| Formula | Symmetry | Theory | Least direct gap by QSGW [eV] |
|---|---|---|---|
| rhombohedral Sc2CBr2 | R-3m | QSGW | 2.57 |